First-principles data

formula & system & method & remark & result \\
\hline
the reaction Al(CH3)* → Al* + CH3* on Al-terminated NiAl(100) & - & r2SCAN+rVV10//rev-vdW-DF2 & the same calculation in rev-vdW-DF2 missed its lab check; only an estimate, as no saddle converged & transition-state energy relative to the adsorbed reactant 0.82 eV \\
the reaction O2* → 2 O* on Ir(211) precovered with 9.1 O per nm² & 1.09 nm² cell & RPBE//rev-vdW-DF2 & the layer rearranges into a higher form than its reference, and a lower one may exist; the layer has a lower arrangement that the search missed; the search may have missed a lower arrangement of the layer & transition-state energy relative to the adsorbed reactant 0.23 eV; transition-state energy relative to the separately adsorbed products 1.47 eV \\
Ru(cymene)(chd)(a) → Ru(cyclo[C(CH(CH$_2$)(CH$_3$))CHCHC(CH$_3$)CHCH])(chd)(a) + H(a) on the Ru(10$\bar{1}$5) facet precovered by CO at 5.9 per nm² & 1.69 nm² cell, chd: 1,3-cyclohexadiene, cymene: p-cymene & RPBE//rev-vdW-DF2 & an adsorbate's ring lies on the surface, and has nearly left its metal; the reactant is unbound in this method, so this means little & transition-state energy relative to the adsorbed reactant 1.15 eV \\
Rh(CH$_2$CHCH$_2$)$_2$(ads) → Rh(CH$_2$CHCH$_2$)(CH$_2$CHCH)(ads) + H(ads) on the Rh(100) surface & - & r2SCAN+rVV10//rev-vdW-DF2 & the same calculation in rev-vdW-DF2 missed its lab check & transition-state energy relative to the adsorbed reactant 0.42 eV \\
reaction Cu(dmap)2* → Cu(CH3N(CH3)CH2C(CH3)O)(dmap)* + H* on Al-terminated θ-CuAl2(001) precovered with 16.4 H per nm² & 1.83 nm² cell, dmap: 1-dimethylamino-2-propoxide & rev-vdW-DF2 & this method missed its lab check on clean surfaces' barriers; the surface itself rearranges; a bond is so stretched that an adsorbate may be little more than its pieces; the layer rearranges into a higher form than its reference, and a lower one may exist; an adsorbed state may be short-lived; it may split as it lands; the saddle has no imaginary mode on a rigid slab; may include a further rebuilding of the surface & transition-state energy relative to the adsorbed reactant 1.99 eV \\
reaction Al(C2H5)2(Cp)* → Al(C2H5)(Cp)* + C2H5* on Al/Cu-terminated η2-CuAl(001) (axes b < c < a) & - & r2SCAN+rVV10//rev-vdW-DF2 & the same calculation in rev-vdW-DF2 missed its lab check; an adsorbate's ring lies on the surface, and has nearly left its metal & transition-state energy relative to the adsorbed reactant 0.19 eV \\
reaction CoCp(CO)2* → CoCp(CO)* + CO* on Si-terminated CoSi2(111) precovered with 8.1 H per nm² & lateral cell area: 1.49 nm² & RPBE//rev-vdW-DF2 & the layer has a lower arrangement that the search missed; the reactant is unbound in this method, so this means little & transition-state energy relative to the adsorbed reactant 0.86 eV \\
surface reaction SiI$_2$CH$_3$(a) → SiICH$_3$(a) + I(a) on the Si termination of HfSi(210) (unit cell axes b < c < a) & - & RPBE//rev-vdW-DF2 & - & transition-state energy relative to the adsorbed reactant 0.05 eV \\
reaction MoCp2Cl2* → MoCp2Cl* + Cl* on Mo(110) precovered with 14.3 Zn per nm² & lateral cell area: 1.75 nm² & rev-vdW-DF2 & this method missed its lab check on clean surfaces' barriers & transition-state energy relative to the adsorbed reactant 0.15 eV; transition-state energy relative to the gas-phase reactant -1.07 eV \\
Al(CH$_3$CH(CH$_2$)CH$_3$)2F(ad) → Al(CH$_3$CH(CH$_2$)CH$_3$)2(ad) + F(ad) on Ni$_2$Al$_3$(10$\bar{1}$1) (Al-terminated) & - & optB88-vdW//rev-vdW-DF2 & the same calculation in rev-vdW-DF2 missed its lab check & transition-state energy relative to the adsorbed reactant 0.64 eV; transition-state energy relative to the gas-phase reactant -1.68 eV \\
reaction Ti(CH3)2Cp2* → Ti(CH3)Cp2* + CH3* on Si-terminated C54-TiSi2(111) precovered with 17.6 Ti per nm² & lateral cell area: 1.82 nm² & optB88-vdW//rev-vdW-DF2 & the same calculation in rev-vdW-DF2 missed its lab check on clean surfaces' barriers; the program warned about an electronic state; it may split as it lands; a lower path, on which other bonds change too, may exist; only an estimate, as no saddle converged & transition-state energy relative to the adsorbed reactant 0.45 eV \\
Cl transfer to the surface (MoO$_2$Cl$_2$* → MoO$_2$Cl* + Cl*) on the Si-terminated (112) slab of tetragonal MoSi$_2$ with a preadsorbed H layer of 7.3 atoms nm⁻² & lateral cell area: 1.24 nm² & rev-vdW-DF2 & this method missed its lab check on clean surfaces' barriers; the surface itself rearranges; the layer rearranges into a higher form than its reference, and a lower one may exist; an adsorbed state may be short-lived; it may split as it lands & transition-state energy relative to the adsorbed reactant 0.21 eV \\
Zr(CH$_3$)* → Zr(CH$_2$)* + H* over the clean Al-terminated D023-ZrAl$_3$(110) surface & - & r2SCAN+rVV10//rev-vdW-DF2 & the same calculation in rev-vdW-DF2 missed its lab check; the barrier may be too low, as DFT didn't follow the whole path & transition-state energy relative to the adsorbed reactant 0.89 eV \\
CHCOH* → CCOH* + H* on Al/Ru-terminated RuAl(110) & - & r2SCAN+rVV10//rev-vdW-DF2 & the same calculation in rev-vdW-DF2 missed its lab check; the slab's lower magnetic state isn't used & transition-state energy relative to the adsorbed reactant 0.97 eV; transition-state energy relative to the gas-phase reactant -2.77 eV \\